First-principles data

With LDA, we obtain for wurtzite GaN doped with 16.7% Gd on the cation sites ((0001) film at -3% biaxial strain, one quasi-random Ga40Gd8N48 cell, lowest unconstrained path found for polarization reversal in 48 formula units) (remark: not checked against measurements) a polarization switching barrier of 100.1 meV per formula unit.
Calculations on wurtzite GaN doped with 8.33% La on the cation sites ((0001) film at 0% biaxial strain, one quasi-random Ga44La4N48 cell, lowest unconstrained path found for polarization reversal in 48 formula units) with r²SCAN+rVV10 (remark: not checked against measurements) yield a polarization switching barrier of 88.3 meV per formula unit.
With LDA, we obtain for wurtzite AlN with In on 16.7% of the cation sites ((0001) film at +2% biaxial strain, one quasi-random Al40In8N48 cell, lowest unconstrained path found for polarization reversal in 48 formula units) (remark: not checked against measurements) a polarization switching barrier of 85.3 meV per formula unit.
With r²SCAN+rVV10, we obtain for La-substituted polar orthorhombic Hf0.5Zr0.5O2 with La on 6.25% of cation sites and 1.56% of the O sites vacant to compensate it (stress-free, one quasi-random Hf15Zr15La2O63 cell, uniform polarization reversal with oxygen crossing the cation planes, through Pbcm) (remark: not checked against measurements) a polarization switching barrier of 136.1 meV per formula unit, an energy of the switched state relative to the initial state, with the dopant sites unchanged of 5.7 meV per formula unit and a c-axis spontaneous polarization, half the polarization change on switching of 65.4 μC/cm2.
With HSE06 on r²SCAN+rVV10 geometries, we obtain for wurtzite Al0.67Sc0.33N alloyed with Be at 4.17% of the metal sites and O at 4.17% of the non-metal sites (stress-free, one quasi-random Al30Sc16Be2N46O2 cell, lowest unconstrained path found for polarization reversal in 48 formula units) (remark: not checked against measurements) a polarization switching barrier of 53.1 meV per formula unit.
With LDA, we obtain for polar orthorhombic (Pca21) Hf0.5Zr0.5O2 with Ce on 6.25% of the cation sites ((111) film at +3% biaxial strain, one quasi-random Hf15Zr15Ce2O64 cell, uniform polarization reversal with oxygen crossing the cation planes, through Pbcm) (remark: not checked against measurements) a polarization switching barrier of 170.0 meV per formula unit, an energy of the switched state relative to the initial state, with the dopant sites unchanged of -10.7 meV per formula unit and a c-axis spontaneous polarization, half the polarization change on switching of 74.7 μC/cm2.
Calculations on wurtzite AlN doped with 16.7% Sc on the cation sites ((0001) film at 0% biaxial strain, one quasi-random Al40Sc8N48 cell, lowest unconstrained path found for polarization reversal in 48 formula units) with HSE06 on r²SCAN+rVV10 geometries (remark: not checked against measurements) yield a polarization switching barrier of 74.6 meV per formula unit.
Calculations on wurtzite GaN with 16.7% Mg and 16.7% Ti on the cation sublattice (stress-free, one quasi-random Ga32Mg8Ti8N48 cell, uniform polarization reversal through the layered hexagonal structure) with LDA (remark: not checked against measurements) yield a polarization switching barrier of 233.1 meV per formula unit, an energy of the switched state relative to the initial state, with the dopant sites unchanged of 0.6 meV per formula unit and a c-axis spontaneous polarization, half the polarization change on switching of 129.4 μC/cm2.
Calculations on Gd/Nb co-substituted Pca2₁ ZrO2 (Gd on 12.5% of cation sites, Nb on 12.5% of cation sites) (stress-free, one quasi-random Zr24Gd4Nb4O64 cell, uniform polarization reversal with oxygen crossing the cation planes, through Pbcm) with PBEsol (remark: not checked against measurements) yield a polarization switching barrier of 112.7 meV per formula unit, an energy of the switched state relative to the initial state, with the dopant sites unchanged of 0.7 meV per formula unit and a c-axis spontaneous polarization, half the polarization change on switching of 66.7 μC/cm2.
Calculations on wurtzite Al0.67Sc0.33N with Be on 6.25% of the cation sites and compensating vacancies on 2.08% of the N sites (stress-free, one quasi-random Al29Sc16Be3N47 cell, lowest unconstrained path found for polarization reversal in 48 formula units) with PBEsol (remark: not checked against measurements) yield a polarization switching barrier of 49.4 meV per formula unit.
With LDA, we obtain for wurtzite AlN with Sc on 20.8% of the cation sites (stress-free, one quasi-random Al38Sc10N48 cell, lowest unconstrained path found for polarization reversal in 48 formula units) (remark: not checked against measurements) a polarization switching barrier of 79.3 meV per formula unit.
With r²SCAN+rVV10, we obtain for Ni-substituted polar orthorhombic HfO2 with Ni on 3.12% of cation sites and 1.56% of the O sites vacant to compensate it (stress-free, one quasi-random Hf31NiO63 cell, uniform polarization reversal with the polar and spacer layers swapping roles) (remark: not checked against measurements; another path to the same state is lower) a polarization switching barrier of 99.0 meV per formula unit.
With r²SCAN+rVV10, we obtain for wurtzite AlN with Sc on 50% of the cation sites, with the dopants confined to every second basal plane (stress-free, Al24Sc24N48 cell, uniform polarization reversal through the layered hexagonal structure) (remark: not checked against measurements) a polarization switching barrier of 72.0 meV per formula unit and an energy of the switched state relative to the initial state, with the dopant sites unchanged of 0.0 meV per formula unit.
Calculations on polar orthorhombic HfO2 (space group 29) with a cation-site Zr fraction of 75% (stress-free, one quasi-random Zr24Hf8O64 cell, uniform polarization reversal with oxygen crossing the cation planes, through Pbcm) with PBEsol (remark: not checked against measurements) yield a polarization switching barrier of 143.3 meV per formula unit, an energy of the switched state relative to the initial state, with the dopant sites unchanged of 0.0 meV per formula unit and a c-axis spontaneous polarization, half the polarization change on switching of 66.6 μC/cm2.
With LDA, we obtain for wurtzite GaN doped with 25% In on the cation sites (stress-free, one quasi-random Ga36In12N48 cell, lowest unconstrained path found for polarization reversal in 48 formula units) (remark: not checked against measurements) a polarization switching barrier of 115.6 meV per formula unit.
Calculations on polar orthorhombic Hf0.5Zr0.5O2 (space group 29) with a cation-site Sn fraction of 18.8% (stress-free, one quasi-random Hf13Zr13Sn6O64 cell, lowest unconstrained path found for polarization reversal in 32 formula units) with r2SCAN (remark: not checked against measurements; the saddle is unconfirmed) yield a polarization switching barrier of 7.4 meV per formula unit.
Calculations on Mg-substituted polar orthorhombic ZrO2 with Mg on 3.12% of cation sites and 1.56% of the O sites vacant to compensate it ((001) film at +2% biaxial strain, one quasi-random Zr31MgO63 cell, uniform polarization reversal through the tetragonal structure) with r²SCAN+rVV10 (remark: not checked against measurements; the band's highest image may be no saddle; the tetragonal structure is no minimum here, so the path may pass by others) yield a polarization switching barrier of 31.0 meV per formula unit.
With r2SCAN, we obtain for Hf0.5Zr0.5O2 doped with 6.25% W (cation-site basis) in the polar orthorhombic Pca2_1 phase, with 3.12% cation vacancies (cation-site basis) as charge compensation (stress-free, one quasi-random Zr15Hf14W2O64 cell, uniform polarization reversal with oxygen crossing the cation planes, through Pbcm) (remark: not checked against measurements) a polarization switching barrier of 155.3 meV per formula unit, an energy of the switched state relative to the initial state, with the dopant sites unchanged of 3.4 meV per formula unit and a c-axis spontaneous polarization, half the polarization change on switching of 69.3 μC/cm2.
With PBEsol, we obtain for polar orthorhombic (Pca21) ZrO2 with Sc on 3.12% of the cation sites and Nb on 3.12% of the cation sites (stress-free, one quasi-random Zr30ScNbO64 cell, uniform polarization reversal through the tetragonal structure) (remark: not checked against measurements) a polarization switching barrier of 40.5 meV per formula unit, an energy of the switched state relative to the initial state, with the dopant sites unchanged of -0.2 meV per formula unit and a c-axis spontaneous polarization, half the polarization change on switching of 54.5 μC/cm2.
With r²SCAN+rVV10, we obtain for Y-substituted polar orthorhombic ZrO2 with Y on 6.25% of cation sites and 1.56% of the O sites vacant to compensate it ((001) film at -1% biaxial strain, one quasi-random Zr30Y2O63 cell, lowest unconstrained path found for polarization reversal in 32 formula units) (remark: not checked against measurements) a polarization switching barrier of 26.7 meV per formula unit.
Calculations on polar orthorhombic (Pca21) Hf0.5Zr0.5O2 with Al on 6.25% of the cation sites, Ge on 3.12% of the cation sites and compensating vacancies on 1.56% of the O sites (stress-free, one quasi-random Zr15Hf14Al2GeO63 cell, uniform polarization reversal with oxygen crossing the cation planes, through Pbcm) with HSE06 on r²SCAN+rVV10 geometries (remark: not checked against measurements) yield a polarization switching barrier of 193.1 meV per formula unit.
With r2SCAN, we obtain for Al-substituted polar orthorhombic ZrO2 with Al on 6.25% of cation sites and 1.56% of the O sites vacant to compensate it ((001) film at 0% biaxial strain, one quasi-random Zr30Al2O63 cell, lowest unconstrained path found for polarization reversal in 32 formula units) (remark: not checked against measurements) a polarization switching barrier of 19.0 meV per formula unit.
With r2SCAN, we obtain for wurtzite ZnO doped with 16.7% Mg on the cation sites ((0001) film at +3% biaxial strain, one quasi-random Zn40Mg8O48 cell, uniform polarization reversal through the layered hexagonal structure) (remark: not checked against measurements) a polarization switching barrier of 89.5 meV per formula unit and an energy of the switched state relative to the initial state, with the dopant sites unchanged of -0.1 meV per formula unit.
With r²SCAN+rVV10, we obtain for HfO2 doped with 6.25% Mo (cation-site basis) in the polar orthorhombic Pca2_1 phase, with 3.12% cation vacancies (cation-site basis) as charge compensation (stress-free, one quasi-random Hf29Mo2O64 cell, uniform polarization reversal with the polar and spacer layers swapping roles) (remark: not checked against measurements; another path to the same state is lower) a polarization switching barrier of 78.0 meV per formula unit.